WMo in Cmmm, (010) surface, 9.0 Å film by DFT-PBE → average nearest-neighbor distance 2.679 angstrom, slab thickness d between the centres of the outermost atoms 6.619 angstrom, minimum atomic pair distance r_min 2.661 angstrom
trigonal Hg3STe2 in P3m1, (11-20) slab, 6.7 Å thick by DFT-PBEsol → average nearest-neighbor distance 2.643 angstrom, slab thickness d between the centres of the outermost atoms 5.068 angstrom, minimum atomic pair distance r_min 2.479 angstrom
IrPtSi2 in P21/m, (010) surface, 3.6 Å film by DFT-PBEsol → average nearest-neighbor distance 2.350 angstrom, slab thickness d between the centres of the outermost atoms 2.426 angstrom, minimum atomic pair distance r_min 2.340 angstrom
trigonal Al3P2As in P3m1, (11-20) slab, 3.9 Å thick by DFT-PBEsol → average nearest-neighbor distance 2.320 angstrom, slab thickness d between the centres of the outermost atoms 2.595 angstrom, minimum atomic pair distance r_min 2.296 angstrom
monoclinic Sc2TiSiO7 in Cm, (010) slab, 8.8 Å thick by DFT-PBE → average nearest-neighbor distance 1.784 angstrom, slab thickness d between the centres of the outermost atoms 7.740 angstrom, minimum atomic pair distance r_min 1.631 angstrom
tetragonal RhAl3 in P4/mmm, (110) slab, 8.0 Å thick by DFT-PBEsol → average nearest-neighbor distance 2.599 angstrom, slab thickness d between the centres of the outermost atoms 6.203 angstrom, minimum atomic pair distance r_min 2.514 angstrom
tetragonal CoNiSi4 in I4_1/amd, (110) slab, 3.8 Å thick by DFT-PBEsol → average nearest-neighbor distance 2.282 angstrom, slab thickness d between the centres of the outermost atoms 2.069 angstrom, minimum atomic pair distance r_min 2.269 angstrom
platinum, (111)-cut slab, ~9 Å thick, outermost Pt replaced by Ir by DFT-PBE → average nearest-neighbor distance 2.727 angstrom, distance between the outermost atomic planes 6.657 angstrom, distance from a substituted site to the nearest host atom in the film 2.727 angstrom
tetragonal CdSiBi2 in I-42d, (110) slab, 11.5 Å thick by DFT-r2SCAN → average nearest-neighbor distance 2.723 angstrom, slab thickness d between the centres of the outermost atoms 10.54 angstrom, minimum atomic pair distance r_min 2.591 angstrom
α-cristobalite germania in P4_12_12, (001) slab, 9.0 Å thick by DFT-PBEsol → average nearest-neighbor distance 1.722 angstrom, slab thickness d between the centres of the outermost atoms 8.412 angstrom, minimum atomic pair distance r_min 1.629 angstrom
C54 titanium disilicide, (010) slab, 6.1 Å thick by DFT (LDA) → average nearest-neighbor distance 2.487 angstrom, slab thickness d between the centres of the outermost atoms 5.117 angstrom, minimum atomic pair distance r_min 2.458 angstrom
GdCl3 in P63/m, (0001) surface, 8.1 Å film by DFT-PBE → average nearest-neighbor distance 2.713 angstrom, slab thickness d between the centres of the outermost atoms 6.674 angstrom, minimum atomic pair distance r_min 2.686 angstrom
YScInN3, (010) film, about 7 Å thick (on the ordered crystal's own axes), with La for the outermost Y by DFT-PBE → average nearest-neighbor distance 2.299 angstrom, distance between the outermost atomic planes 5.133 angstrom, distance from a substituted site to the nearest host atom in the film 2.459 angstrom
cubic niobium in Im-3m, (001) slab, 9.9 Å thick by DFT-PBE → average nearest-neighbor distance 2.787 angstrom, slab thickness d between the centres of the outermost atoms 7.917 angstrom, minimum atomic pair distance r_min 2.758 angstrom
NbSiAs in P4/nmm, (100) surface, 3.5 Å film by DFT-PBEsol → average nearest-neighbor distance 2.506 angstrom, slab thickness d between the centres of the outermost atoms 1.697 angstrom, minimum atomic pair distance r_min 2.430 angstrom
cuprite-type silver(I) oxide, (111) slab, 8.3 Å thick by DFT-PBE → average nearest-neighbor distance 2.089 angstrom, slab thickness d between the centres of the outermost atoms 6.874 angstrom, minimum atomic pair distance r_min 2.058 angstrom